First-principles data

Task: estimate the HSE06 result for tetragonal Ti<sub>8</sub>In (100) [I4/mmm, no. 139] (8.9 Å thin film).
Answer: calculated bandgap 0.00 eV